DFT results

[DFT-PBEsol] Sb, film with its surfaces parallel to the (0001) planes, about 15 Å thick, with As for the outermost Sb: work function φ = 4.98 eV
[DFT-PBE] hexagonal W2NbCN2(11-20) slab in P-6m2, 5.8 Å film: work function φ = 4.48 eV